{"formula": "Dy2MgSi2", "sg": "P4/mbm", "xc": "r2SCAN", "shear modulus [GPa]": 66, "elastic modulus [GPa]": 156}
{"formula": "Cs2SmF5", "sg": "Pnma", "xc": "r2SCAN", "formation energy from the elements [eV/atom]": -3.7}
{"formula": "BeGeAs2", "sg": "I-42d", "xc": "r2SCANh", "calculated energy band gap [eV]": 1.4}
{"formula": "Sr2Pt7Ga12", "sg": "P-6", "case": "point defect Li_{i}", "xc": "r2SCAN", "remark": "with the framework broken", "single-atom lithium binding energy in the host [eV]": -0.02}
{"formula": "NbMo4Ni4P4", "sg": "I4/m", "xc": "r2SCAN", "remark": "+2.06 eV and +1.51 eV on other faces", "energy of carbon adsorption with the regularized-restored SCAN (r²SCAN) functional [eV]": 1.55}
{"formula": "CaNi3Ga2", "sg": "P6/mmm", "xc": "r2SCAN", "volume [Å^3/atom]": 15}
{"formula": "ordered BaZn2Sn0.5Si1.5", "sg": "P4mm", "case": "(103) facet", "xc": "r2SCAN", "non-dissociative CH4 adsorption energy with the r2SCAN functional [eV]": -0.15}
{"formula": "Fe2Co5Ga", "sg": "Pbam", "xc": "r2SCAN", "net magnetic moment μ [μ_B/atom]": 1.8}
{"formula": "Cu2CdSiTe2Se2", "sg": "Fmm2", "xc": "r2SCAN+rVV10", "volume [Å^3/atom]": 25}
{"formula": "Y5Ni2Te2", "sg": "Cmcm", "xc": "r2SCAN", "crystal density [g/cm^3]": 6.02, "formation energy ΔEcp relative to the most competing phases [meV atom⁻¹]": 5, "atomisation energy per atom [eV/atom]": 4.71, "density of states at the Fermi level [per eV per atom]": 0.81}
{"formula": "ThAu2Si2", "sg": "I4/mmm", "xc": "r2SCAN", "elongation ratio of the Wulff shape": 1, "degree of flatness of the equilibrium particle shape": 1.47, "surface area fraction of the dominant form on the equilibrium crystal shape [%]": 69, "Wulff-shape surface energy Σγ_hkl A_hkl/ΣA_hkl [J/m^2]": 0.899, "energy of formation for a particle 5 nanometres in size [eV/atom]": -0.431, "sphericity of the equilibrium crystal shape": 0.90}
{"formula": "GaSnO2", "sg": "R-3m", "case": "(01-18) facet", "xc": "r2SCAN", "specific surface energy [J/m^2]": 0.4}